DFT results

crystal	symmetry	system	method	work function [eV]
trigonal hafnium zirconium nitride Hf2Zr3N4	P-3m1	(10-11)-oriented surface, 5.4-Å-thick slab	DFT-LDA	3.21